Calculated properties

PBE0-D3(BJ)//ωB97X-D3(BJ) predicts that the ligand redistribution In(C2H5)2F(g) + Zn(C2H5)2(g) → In(C2H5)3(g) + Zn(C2H5)F(g) (remark: not checked against measurements) has a ΔrH(298 K) of 7.8 kJ mol⁻¹.
HSE06 ΔSCF on r²SCAN+rVV10 geometries gives an F atom (bonded to 2 Hf of the surface) of reacted MoF6 (split into F5MoO (with O from the slab, on Hf) and F (on Hf)) on hydroxylated monoclinic HfO2(001) surface (7.6 bridging OH/nm²) (adsorbed at an areal density of 0.95/nm²) (remark: its lab check passed, but had no case like this; other products may be lower) a F 1s core-level binding energy (CLBE, from the surface's pre-adsorption vacuum level, aligned to one measured peak) of 690.56 eV.
binary-encounter-Bethe (BEB) theory on G0W0 levels//ωB97X-D3(BJ) predicts that gaseous InMe(OiPr) (name: isopropoxo(methyl)indium) (remark: not checked against measurements) has a total electron-impact ionization cross section at 50 eV of 17.8 Å², a total electron-impact ionization cross section at 70 eV of 18.9 Å², a total electron-impact ionization cross section at 100 eV of 18.4 Å², a total electron-impact ionization cross section at 200 eV of 14.9 Å², a total electron-impact ionization cross section at 500 eV of 8.93 Å² and a total electron-impact ionization cross section at 1000 eV of 5.47 Å².
r²SCAN+rVV10 predicts that palladium cluster (n = 4) on a monolayer MoTe2 support (most stable configuration found, no reaction with the surface) (remark: this method missed its lab check; rests on an intact structure that is metastable against reacting with the surface) has a cluster binding energy per atom vs. separated adatoms on the surface (positive = bound) of 0.16 eV, an energy cost of splitting off one atom as an isolated adatom of 0.30 eV, an average binding energy per atom of the supported cluster, free-atom reference (positive = bound) of 3.02 eV and an energy cost of dividing into two surface-bound clusters with 2 and 2 atoms of 1.00 eV.
DFT-HSE06 gives an O vacancy with added F near the interface of monoclinic HfO2(001) on amorphous SiO2 (2.0 Å into the amorphous SiO2 from interface 1) (remark: one site in one model; the passivant doesn't stay bonded at the defect) a spin-only total magnetic moment of the supercell, charge state 0 of 1 μB, a nearest-neighbour distance of the F atom (F–Si), q = 0 of 1.742 Å, an intrinsic atomic orbital (IAO) partial charge of F in charge state 0 of -0.52 e and a largest Hirshfeld atomic magnetic moment, on Si, in charge state 0 of 0.65 μB.
harmonic transition-state theory on optB88-vdW//rev-vdW-DF2 predicts that the reaction tmm* → CH2C(CH)CH2* + H* on Hf/N-terminated HfN(100) (tmm: trimethylenemethane) (remark: the same calculation in rev-vdW-DF2 missed its lab check on barriers) has a decadic logarithm of the forward rate coefficient in s⁻¹ at 200 °C of -1.8, a decadic logarithm of the forward rate coefficient in s⁻¹ at 300 °C of 0.8, a decadic logarithm of the forward rate coefficient in s⁻¹ at 400 °C of 2.6 and a common logarithm of the rate constant of the back reaction in s⁻¹ per site, at 300 °C and unit coverages of 5.7.
r²SCAN with semicore states predicts that an In atom (bonded to 5 O at 2.06 to 2.23 Å) in non-crystalline In–Ga–Zn oxide with [In]:[Ga]:[Zn] = 4:1:1 (defect-free quenched configuration #7) (remark: such values missed their lab check, which had only other elements; a learned potential made the glass) has a ¹¹⁵In quadrupolar coupling constant C_Q of 213 MHz.
transition-state theory on rev-vdW-DF2//r²SCAN+rVV10 predicts that the etch step CF3I(g) → CF3 (on 1 O) + I (on 2 Zn) (CF3I breaking its C-I bond) on wurtzite-phase ZnO (10-10) surface without adsorbates (in-plane cell area of 1.34 nm²) (remark: not checked against measurements) has a log base 10 of the number of barrier crossings per second per open site from the gas at 250 °C and 1 Torr of -6.1, a log base 10 of the number of barrier crossings per second per open site from the gas at 600 °C and 1 Torr of -3.0, a log₁₀ of the surface reaction rate constant k (s⁻¹) from the adsorbed state at 25 °C of -13.5, a log₁₀ of the surface reaction rate constant k (s⁻¹) from the adsorbed state at 250 °C of -2.3 and a log₁₀ of the surface reaction rate constant k (s⁻¹) from the adsorbed state at 600 °C of 3.7.
r²SCAN + T-matrix and Boltzmann transport predicts that Er_Ga in zincblende GaSb [F-43m] (1×10²⁰ cm⁻³ neutral defects, erbium relaxed off-site into a vacancy–interstitial-like configuration) (remark: this method missed its lab check) has a relative reduction in κph (300 K) of 71 % and an extra thermal resistivity at T = 300 K of 66 m K/kW.
r²SCAN+rVV10 gives the band of the O-H stretch of OH bonded to Mg and Si (one mode per cell) at the reacting site after the step Mg-O-H* + HfCl4 → Mg-O-HfCl3* + HCl (earlier: MgCp2 binds at O-H and loses Cp as CpH, then H2O replaces the grafted group's Cp with OH, releasing CpH) on α-cristobalite SiO2(101) with 4.9 single silanols per nm² (1.6 nm² cell) (remark: the product may have lower forms) an avg. bond length (stretching bonds) of 0.966 Å and a Cartesian interatomic force constant along the bond of 48.2 eV/Å².
r²SCAN-D4/SMD//B3LYP-D4 predicts that aq. H2O2 oxidation of SiH2(GeH3)-GeH3 (Si-Ge bond, SiGe cluster model) (etchant conc. 1 M, single-step oxidation, 4 added explicit H₂O) (remark: this method missed its lab check; ωB97M-V's barriers for Ge and SiGe are far above those from measured etch rates) has a ΔG‡ at 25 °C (maximum rise in G from the reactants or any prior minimum) of 82.4 kJ mol⁻¹ and a log10 of the per-bond transition state theory rate in s⁻¹ at 25 °C in 1 M etchant of -1.6.
HSE06 + a hydrogenic model with r²SCAN's band mass gives Ir_Pb in galena (PbS) (remark: spin-orbit coupling matters here, and is left out; less sure for a partly filled d or f shell; this method missed its lab check) a (+/0) thermodynamic transition level above the valence band edge of 0.80 eV and a (+/0) thermodynamic transition level below the conduction band edge of 0.00 eV.
DFT-r2SCAN predicts that boron at the coincidence-lattice interface of copper (111) with the titanium-terminated (111) face of TiN (solute coverage 1 atom per 0.66 nm², 4:3 coincidence cell, 30° rotation, TiN strained -2.4% and -2.4%) (remark: not checked against measurements; an idealized interface, with no sites tried inside the TiN; the conductor would break within itself first) has an EFS^seg, bulk Cu interstitial site to Cu fracture surface (negative if bound) of -0.36 eV.
RPBE//rev-vdW-DF2 predicts that the CHCHCHCCHCH* + O* → CHCHCCHCCH* + OH* step on the (100) surface of Rh (remark: not checked against measurements) has a reaction energy with each species adsorbed separately of -0.27 eV.
DFT-r2SCAN gives an O atom (neighbours Ga at 1.91 Å (which has 4 O), In at 2.05 Å (5 O), In at 2.14 Å (5 O); 2.52 Å from the defect) at an O vacancy holding one H (charge -1; as H on metal; the missing O was bonded to 2 In, 1 Ga and 1 Zn; nearest metals Ga at 1.9 Å, Zn at 2.1 Å, In at 2.2 Å, In at 2.4 Å and In at 3.6 Å) in amorphous In-Ga-Zn oxide (In:Ga:Zn = 3:2:1) (remark: not checked against measurements; a learned potential made the glass; it may ionize in a larger cell; metals trap two of the electrons, and in HSE06 such forms are almost never as stable as charge +1; without the cell's charged background, about 0.2 eV higher per unit of positive charge; with the core hole its sign may differ) an initial-state chemical shift of the O 1s binding energy from its mean in the defect-free film of -0.75 eV and an initial-state O 1s core-level binding energy shift relative to the same atom in the defect-free structure of -0.67 eV.
DFT-r2SCAN predicts that an O atom (bonded to 1 In and 2 Zn; to 1 In and 3 Zn without the defect; 3.54 Å from the defect) at an O vacancy holding one H (charge +1; as H on metal; the missing O was bonded to 2 In and 1 Zn; nearest metals Zn at 1.8 Å, In at 2.1 Å, In at 2.6 Å, In at 3.7 Å and Zn at 3.8 Å) in In-Zn-O in the amorphous phase (In:Zn at. ratio 2:1) (remark: such values missed their lab check; a learned potential made the glass; includes a lasting rearrangement of the glass) has a NQCC C_Q for ¹⁷O of 2.17 MHz and a quadrupolar asymmetry parameter ηQ of 0.75.
r²SCAN+rVV10 gives a surface O atom (bonded to Si, and to In of the adsorbate; level with the adsorbate-free surface's top heavy atom) beside the adsorbed product of the step O-H* + InMe3 → O-InMe2* + CH4 on dimerized (100) face of Si0.5Ge0.5, each dimer carrying OH on its silicon atom and H on its germanium atom, with the OH groups zigzagging from side to side along the row (adsorbed at an areal density of 0.82/nm²) (remark: one random arrangement of the alloy; the product may have lower forms) a length of the O–Si bond of 1.60 Å and a d(O–In_ads) of 2.08 Å.
DFT-r2SCAN predicts that a Zn atom (bonded to 4 O; 3.93 Å from the defect) at an O vacancy holding one H (charge +1; as H on metal; the missing O was bonded to 1 Ga and 2 Zn; nearest metals Zn at 1.7 Å, Zn at 1.9 Å, Ga at 2.4 Å, Zn at 2.8 Å and Zn at 2.8 Å) in amorphous Ga-Zn oxide (Ga:Zn = 1:5) (remark: not checked against measurements; a learned potential made the glass; without the cell's charged background, about 0.2 eV higher per unit of positive charge; with the core hole its sign may differ) has an initial-state chemical shift of the Zn 1s binding energy from its mean in the defect-free film of 0.05 eV and an initial-state Zn 1s core-level binding energy shift relative to the same atom in the defect-free structure of 0.01 eV.
r²SCAN on r²SCAN+rVV10 geometries gives an N atom (bonded to 2 C and Zr; N-C 1.45 to 1.46 Å, N-Zr 2.08 Å) of intact adsorbed Zr(NEtMe)4 on pristine copper (111) substrate (adsorbed at an areal density of 0.67/nm²) (remark: the hole is probably overscreened in this small cell; a charge-transfer final state, so the main line may lie higher) a Bader charge on core-ionised N, counting the hole's positive charge of -1.19 e and an adsorbate Bader electron gain in the core-hole state (overstates charge transfer) of 0.53.
DFT-r2SCAN predicts that Bi_Sc in Al3Sc [Pm-3m] (rich limits from the elemental reference phases or the onset of spontaneous vacancy formation, neglecting secondary compound phases) (remark: not checked against measurements) has a Bi impurity formation energy in the Al-rich limit, referenced to bulk Bi of 3.12 eV and a Bi impurity formation energy in the Sc-rich limit, referenced to bulk Bi of 5.09 eV.
LAK on r²SCAN geometries gives Zn-doped SiGe (F-43m, 6.25% of Ge sites substituted, 1.5×10²¹ cm⁻³) (ordered alloy, neutral dopants in a periodic supercell, undoped r2SCAN lattice parameters, without SOC) (remark: not checked against measurements) a ΔE on doping of the lowest split VBM level of -0.806 eV, a weight of the lowest split VBM level in the spectral function of 14 %, a doping shift ΔEv of the second-lowest-energy component of the split VB edge of 0.403 eV and a spectral weight carried by the second-lowest component of the split valence band maximum of 84 %.
harmonic transition-state theory on RPBE//rev-vdW-DF2 predicts that the dissociation step Mo(HBr)NBr3(ad) → MoNBr3(ad) + HBr(ad) on β-Mo2N(001) with mixed Mo/N termination (remark: the program warned about an electronic state; no saddle was found on the path) has a decadic logarithm of the forward rate coefficient in s⁻¹ at 200 °C of 13.0, a decadic logarithm of the forward rate coefficient in s⁻¹ at 300 °C of 13.1, a decadic logarithm of the forward rate coefficient in s⁻¹ at 400 °C of 13.1 and a common logarithm of the rate constant of the back reaction in s⁻¹ per site, at 300 °C and unit coverages of 12.7.
HSE06 on r²SCAN+rVV10 geometries predicts that GaN (wurtzite), Zn content 37.5% and W content 12.5% of cation sites (0 GPa, one Ga24Zn18W6N48 quasirandom supercell, spatially uniform +P to −P switching through P6_3/mmc) (remark: not checked against measurements; a structure has almost no gap, so the k-mesh may be too coarse; an electronic state is unsure) has a ferroelectric switching barrier of 216.2 meV per formula unit.
DFT-r2SCAN gives an extra H atom in amorphous W2C (in one cell, at the most stable site, with nearby atoms W 1.88, W 1.93, W 2.00 Å away) (remark: a learned potential made the glass) a H Bader charge of -0.42 e, an approximate partial volume of H of 1.4 Å^3 and a maximum host-atom displacement (W atom) of 0.07 Å.
r²SCAN ΔSCF on r²SCAN+rVV10 geometries predicts that a C atom (bonded to N and 3 C; C-N 1.47 Å, C-C 1.53 Å) of intact adsorbed Mo(NtBu)2(NMe2)2 on bare Ru(0001) (coverage 0.63 per nm²) (remark: not checked against measurements; partly dissociated, with a bond stretched by over 18%) has a core-level C 1s binding-energy shift (relative to C bonded to N and 3 C in gaseous Mo(NtBu)2(NMe2)2, after adding the adsorbate-free surface's work function) of 0.07 eV, an initial-state part of the C 1s shift (relative to C bonded to N and 3 C in gaseous Mo(NtBu)2(NMe2)2, after adding the adsorbate-free surface's work function) of 1.92 eV and a final-state (screening) part of the C 1s shift (relative to C bonded to N and 3 C in gaseous Mo(NtBu)2(NMe2)2, after adding the adsorbate-free surface's work function) of -1.85 eV.
PBEsol ΔSCF on r²SCAN+rVV10 geometries gives a C atom (in C4H10Ga; bonded to 3 H and C; one of 2 alike) of the adsorbed product of the step O-H* + GaEt3 → O-GaEt2* + C2H6 on In2O3(111) (bixbyite, hydroxylated, bridging OH: 3.4 nm⁻²) (adsorbed at an areal density of 0.56/nm²) (remark: its lab check passed, but had no case like this; the product may have lower forms) a C 1s core-level binding energy (CLBE, from the surface's pre-adsorption vacuum level, aligned to one measured peak) of 288.76 eV.
HISS gives near-interfacial oxygen vacancy in the HfO2/Si(001) system (6.5 Å into the amorphous HfO2 from interface 1, the upper (001) face of Si against HfO2, total charge +2, reaction: H in the O vacancy + H on a nearby anion → the vacancy + H2) (remark: one path at one site in one model; the end was held apart, and is no minimum; the H2 is bound to the site; a doubtful saddle; no saddle lies above both ends; not checked against measurements) a reverse barrier of 0.00 eV.
r²SCAN+rVV10 predicts that a neutral As atom on N's site in H-covered AlN(0001)-2×2 with N adatoms (simulation cell of area 1.00 nm²) (remark: includes a rearrangement of the surface; its k-points omit Γ, so the gap may be too wide) has a highest occupied level of the slab (with As in the fourth atomic layer, relative to vacuum) of -5.44 eV, a lowest unoccupied level of the slab (with As in the fourth atomic layer, relative to vacuum) of -2.01 eV, a highest occupied level of the slab (with As in the sixth atomic layer, relative to vacuum) of -5.71 eV and a lowest unoccupied level of the slab (with As in the sixth atomic layer, relative to vacuum) of -1.98 eV.
HSE06 on r²SCAN+rVV10 geometries gives the antipolar Pbca phase of ZrO2 with Ge and Ti substituted on 6.25% and 6.25% of the cation sites, respectively (stress-free, Zr28Ge2Ti2O64 SQS supercell, one configuration) (remark: not checked against measurements; the polar phase is strongly distorted) an energy relative to the polar o-phase (Pca2_1) of 47.7 meV per formula unit.
LC-ωPBE-D3(BJ)/SMD//B3LYP-D4 gives the aqueous cleavage of the Si-O bond of Si(C6H5)(OH)2-OSiH3 (a cluster model of a low-k film or a silane's monolayer) by acid hydrolysis with H3O⁺ (3 further explicit waters, etchant at 1 mol/L, an alternative to the lowest path found, direct path with no adduct) (remark: this method missed its lab check; probably too high, as the hydronium must stay beside the bond) a ΔG‡ at 25 °C (maximum rise in G from the reactants or any prior minimum) of 86.5 kJ mol⁻¹.
harmonic transition-state theory on RPBE//rev-vdW-DF2 predicts that the reaction CF3C(O)CHC(CF)O* → CF2C(O)CHC(CF)O* + F* on Al/Cu-terminated η2-CuAl(001) (axes b < c < a) has a decadic logarithm of the forward rate coefficient in s⁻¹ at 200 °C of 8.4, a decadic logarithm of the forward rate coefficient in s⁻¹ at 300 °C of 9.1, a decadic logarithm of the forward rate coefficient in s⁻¹ at 400 °C of 9.7 and a common logarithm of the rate constant of the back reaction in s⁻¹ per site, at 300 °C and unit coverages of -0.3.
r²SCAN-D4/SMD//B3LYP-D4 gives the aqueous cleavage of the Sn-O bond of Sn(OH)3-OSn(OH)2CH3 (a cluster model of a tin-oxo resist) by F⁻ (3 additional explicit waters, etchant concentration 1 mol/L, via initial coordination of the entering group to the metal) (remark: this method missed its lab check; the change with temperature is unreliable; the metal has fewer neighbors than in many solids, so may react far more easily than its film; the metal may hold too few waters; ωB97M-V's barriers on metals are below measured ones; forms with a further bridge, which can be much lower, were left out) a log10 of the per-bond transition state theory rate in s⁻¹ at 80 °C in 1 M etchant of 6.6.